r²SCAN predicts that TiCu5Au6 [Immm] has an interband ε2 (0.5 eV) of 87, an interband ε2 (0.75 eV) of 64, an interband ε2 (1 eV) of 45, an interband ε2 (1.25 eV) of 36, an interband ε2 (1.5 eV) of 35 and an interband ε2 (2 eV) of 29. r²SCAN gives Mo2Rh3Zn [P4/mmm] an interband ε2 (3 eV) of 23 and an interband ε2 (5 eV) of 8.9.